| formula | space group | system | functional | result |
|---|---|---|---|---|
| GeSi7 | R3 | +2.4% biaxial strain in the (0001) plane, other dimensions held | Tersoff (force field) | strain energy per atom 13.46 meV/atom; half-trace of the in-plane stress tensor (compression negative) 4.586 GPa |
| NbTi₃C₄ | P-43m | ε = +2% along [110], all other strain components zero | SevenNet-l3i5 (machine-learned potential) | strain energy per atom 4.074 meV/atom; σ (uniaxial, tension positive) 4.796 GPa |
| CoNaCs₂F₆ | R-3m | under biaxial strain of +0.5% in the (0001) plane | SevenNet-l3i5 (machine-learned potential) | strain energy per atom 0.173 meV/atom; half-trace of the in-plane stress tensor (compression negative) 0.315 GPa |
| ScInSTe₂ | - | ultrathin sheet, +2% in-plane biaxial strain | DFT (PBEsol) | strain energy per atom 6.744 meV/atom; mean in-plane 2D stress (positive = tensile) 2.011 N/m |